{"compound": "Ni2InSb", "space_group": "Immm, no. 71", "system": "under an applied pressure of 8 GPa", "method": "WC", "density of states N(E) averaged over approximately EF ± 0.2 eV [states/eV per atom]": 0.516, "Fermi-surface average of vF [10⁵ m/s]": 4.724}
{"compound": "ZrCuHg2", "space_group": "F-43m, no. 216", "method": "MS2", "density of states N(E) averaged over approximately EF ± 0.2 eV [states/eV per atom]": 0.399, "Fermi-surface average of vF [10⁵ m/s]": 5.908}
{"compound": "Pd5SiSn", "space_group": "R3m, no. 160", "method": "GGA-PBE", "density of states N(E) averaged over approximately EF ± 0.2 eV [states/eV per atom]": 0.500}
{"compound": "SnSi4C3Ge2", "space_group": "R3m", "method": "rev-vdW-DF2", "density of states N(E) averaged over approximately EF ± 0.2 eV [states/eV per atom]": 0.158}
{"compound": "C54 TiSi2", "space_group": "Fddd, no. 70", "method": "SCAN", "density of states N(E) averaged over approximately EF ± 0.2 eV [states/eV per atom]": 0.342}
{"compound": "C15 TaV2", "space_group": "Fd-3m", "system": "+0.8% uniaxial strain along [111]", "method": "GGA-PBEsol", "density of states N(E) averaged over approximately EF ± 0.2 eV [states/eV per atom]": 1.290, "strain-induced change in total energy [meV atom⁻¹]": 0.194, "tension-positive uniaxial stress [GPa]": 0.752}
{"compound": "VMoS2Te2", "space_group": "P-6m2, no. 187", "system": "cell parameters taken from WMoS2Te2", "method": "r²SCAN+rVV10", "density of states N(E) averaged over approximately EF ± 0.2 eV [states/eV per atom]": 0.386, "electron spin polarization in an energy window around EF [%]": 11.42, "highest spin magnetic moment among all atomic sites [μB]": 1.240}
{"compound": "TaVN2", "space_group": "P-6m2, no. 187", "system": "cell parameters taken from TaNbN2", "method": "revTPSS", "remark": "doubtful", "density of states N(E) averaged over approximately EF ± 0.2 eV [states/eV per atom]": 0.078}